Task: estimate the r2SCAN result for the (2 0 1) facet of cubic La2O3 (top layer O (out of 3 O), then La, La, 2 O, 2 O (out of 3 O) and O).
Answer: filled surface-state level above Ev 0.43 eV, onset of empty surface states below the bulk CB edge 0.90 eV and direction-averaged surface stress (tensile positive) -0.4 N/m

Q: What does r2SCAN give for the (1 2 1) facet of Ba7Ge6 in Pnma (top layer Ba (out of BaGe), then Ba, a half layer of Ba4Ge4, Ba3Ge, Ge, Ge (out of BaGe) and Ba)?
A: The vertical relaxation of surface barium (negative towards the centre of the slab) is -0.11 angstrom.

Task: estimate the r2SCAN+rVV10 with HSE06 band edges result for O on Se's site in 3R-WSe2 in R3m (site 3a at 0 0 0.25, in the growth that favours it most).
Answer: energy of formation for net charge 0 with the electron chemical potential at the VBM 0.66 eV

Task: estimate the r2SCAN result for the (20-1) surface of MnCr2Se4 in C2/m (ending in Se over Cr, Se and Mn, from the bulk band edges).
Answer: E_vac − E_CBM 4.7 eV